DFT results

InGaZnO4 with an amorphous structure, Zn atom (with a share of the trapped electrons; neighbours O at 1.95, 2.00 and 2.14 Å; nearest metal Zn at 2.48 Å; 3.54 Å from the defect) at interstitial H (charge -1; as a hydroxyl; nearest metals Zn at 2.3 Å, In at 2.4 Å, Zn at 2.4 Å, Zn at 2.5 Å and Zn at 2.8 Å); HSE06 ΔSCF on r²SCAN geometries (remark: not checked against measurements; a learned potential made the glass; it may ionize in a larger cell; metals trap two of the electrons, and in HSE06 such forms are almost never as stable as charge +1; includes a lasting rearrangement of the glass; without the cell's charged background, about 0.2 eV higher per unit of positive charge); core-electron binding energy shift ΔCEBE of Zn 2p from the Zn mean in the defect-free film -0.82 eV